[r2SCAN with HSE06 band edges] BeCdS₂ (I4̄2d, No. 122), Cd-site Li: zero phonon line (electron capture at charge 0) = 3.05 eV, relaxation energy (electron capture at charge 0) = 0.62 eV, mean phonon energy (electron capture at charge 0) = 40 meV, lower bound on the Huang Rhys factor (electron capture at charge 0) = 15.4, classical barrier to nonradiative capture (electron capture at charge 0) = 2.37 eV, emission peak if radiative (electron capture at charge 0) = 2.43 eV
[r2SCAN with HSE06 band edges] Ba2SrWO6 (R-3), Eu on Sr's site (remark: Its formation energy is below zero at every Fermi level, so either the crystal takes up this defect in bulk, or a competing phase that would limit it isn't listed): zero phonon line (electron capture at charge +2) = 3.12 eV, relaxation energy (electron capture at charge +2) = 0.54 eV, mean phonon energy (electron capture at charge +2) = 64 meV, lower bound on the Huang Rhys factor (electron capture at charge +2) = 8.4, classical barrier to nonradiative capture (electron capture at charge +2) = 3.09 eV, emission peak if radiative (electron capture at charge +2) = 2.58 eV